ZrCoSi (Pnma), (001) surface, 10.6 Å film; r²SCAN+SOC (remark: doubtful: it includes the strain energy of another functional's geometry); surface energy: 2.68 J/m2
trigonal TiMnTe4 (P-3m1, no. 164), neutral Ti-site vacancy (VTi), 24-atom cell; r²SCAN+rVV10; density of states within about 0.4 eV of the Fermi level: 0.465 states/eV per atom; spin polarisation near the Fermi level: 20.99 %; net spin moment of the cell: 11.85 μB; largest spin moment on one atom: 3.628 μB
monoclinic Ba4AsSe2 (P2_1/m, no. 11), neutral As-site vacancy (VAs), 28-atom cell, from the pure elements; hybrid DFT (HSE06) (remark: doubtful: it includes the strain energy of another functional's geometry); formation energy: 3.68 eV
cubic Rb2ReBr6 (Fm-3m, no. 225); DFT (r2SCAN) (remark: not the ground state); Poisson's ratio (Hill average): 0.268; longitudinal speed of sound in a polycrystal: 2.267 km/s; transverse speed of sound in a polycrystal: 1.276 km/s; elastic Debye temperature: 131.9 K
Sr2Si (Pnma); HSE06@PBE; computed band gap: 0.81 eV
RbKPtTe2 (Imm2); hybrid DFT (HSE06); computed widest gap near the Fermi level: 1.698 eV; computed gap between filled and empty levels: 1.698 eV
BaPdO3 (P63mc), (10-10) surface, 19.6 Å film; TM; electron affinity: 2.32 eV
tetragonal MgFeIr2 (P4/mmm, no. 123), neutral Fe-on-Ir antisite (FeIr), 32-atom cell; AM05; density of states within about 0.4 eV of the Fermi level: 0.927 states/eV per atom; spin polarisation near the Fermi level: -1.01 %; net spin moment of the cell: 2.074 μB; largest spin moment on one atom: 2.274 μB
SrBi2O4 (C2/m), Y substituting for Sr, 1 in 4; rev-vdW-DF2; computed widest gap near the Fermi level: 2.332 eV; computed gap between filled and empty levels: 0.000 eV
tetragonal Hf5Fe4Ga (P4/mmm, no. 123); DFT (r2SCAN) (remark: doubtful); lowest optical phonon at the zone centre (negative if imaginary): 45.43 cm⁻¹
triclinic Pt5Se8Te2 (P-1, no. 2), Cl substituting for Se (ClSe) (site 1 of 4), 1 in 16; BEEF-vdW; density of states within about 0.4 eV of the Fermi level: 0.287 states/eV per atom
RhPdZnGa (P4mm), (110) surface, 8.6 Å film; DFT (r2SCAN); mean distance to the nearest neighbour: 2.544 Å; distance between the film's outermost nuclei: 6.775 Å; shortest distance between two atoms: 2.463 Å
hexagonal NaGeP (P6_3mc, no. 186), (11-20) surface plane, 9.0 Å film; DFT (r2SCAN); ionization energy: 3.74 eV
NiAu2Zn3, slab cut parallel to the (101) plane, about 9 Å thick (on the ordered crystal's own axes), with Pt for the outermost Au; DFT (PBEsol) (remark: doubtful); density of states within about 0.2 eV of the Fermi level: 0.354 states/eV per atom
hexagonal U3Fe2NiAl3 (P-62m, no. 189), Zn substituting for Al (ZnAl), 1 in 9; DFT (PBEsol) (remark: doubtful); substitution energy: 0.43 eV
monoclinic SrPbCuO3 (C2/c, no. 15); hybrid DFT (HSE06) (remark: doubtful: the cells may be in different spin or electronic states, so their differences needn't come from the stated change); computed band gap: 0.00 eV
orthorhombic SiO2 (Ama2, no. 40), H substituting for O (HO) (site 1 of 3), 1 in 32; DFT (PBEsol); net spin moment of the cell: 1 μB; largest spin moment on one atom: 0.094 μB
hexagonal TiCu2 (P6/mmm, no. 191), (10-10) surface plane, 14.5 Å film; EAM (force field); surface energy: 1.65 J/m2
trigonal Co2AgAl (P3m1, no. 156); DFT (PBEsol); net magnetic moment: 0.78 μB/atom
cubic PtInGa (F-43m, no. 216); N12 (remark: doubtful); density of states within about 0.4 eV of the Fermi level: 0.361 states/eV per atom
Ba2Ag4SnGe3 (P-4m2), neutral Ge interstitial, 30-atom cell; HSE12; density of states within about 0.4 eV of the Fermi level: 0.317 states/eV per atom
triclinic Sn8Ge2S9Se (P1, no. 1), neutral Ge-on-S antisite (GeS) (site 7 of 9), 40-atom cell, from the pure elements; hybrid DFT (HSE06) (remark: doubtful: it includes the strain energy of another functional's geometry); formation energy: 1.67 eV
tetragonal SrTiO3, Li substituting for Ti (LiTi), 1 in 8; PBE0; computed gap between filled and empty levels: 0.000 eV; net spin moment of the cell: 3 μB; largest spin moment on one atom: 0.430 μB
hexagonal MgNi (P6_3/mmc, no. 194), (10-10) surface plane, 8.6 Å film; r²SCAN+rVV10; density of states within about 0.2 eV of the Fermi level: 0.636 states/eV per atom